Computed values

## cubic Laves phase Ni2Ca(1 1 1) surface
PET-MAD results
ΔE_ads of undissociated H2O (relaxed and computed with an ML potential): -1.01 eV

## Hf4YN6(1 3 0) surface (Cmcm)
PET-MAD results
ΔE_ads of undissociated H2O (relaxed and computed with an ML potential): -1.09 eV

## Ti5Al2C3 (R-3m), (0001) surface
PET-MAD results
ΔE_ads of undissociated H2O (relaxed and computed with an ML potential): -0.96 eV

## Ir2GdB2(1 1 1) surface (Fddd)
PET-MAD results
ΔE_ads of undissociated H2O (relaxed and computed with an ML potential): -1.24 eV

## GaCu2Sc3(11-20) surface (P-3m1)
PET-MAD results
ΔE_ads of undissociated H2O (relaxed and computed with an ML potential): -1.02 eV

## Cu2MgEr2(2 0 1) surface (P4/mbm)
PET-MAD results
ΔE_ads of undissociated H2O (relaxed and computed with an ML potential): -0.91 eV

## MoTi7N8(1 0 0) surface (Fm-3m)
PET-MAD results
ΔE_ads of undissociated H2O (relaxed and computed with an ML potential): -0.60 eV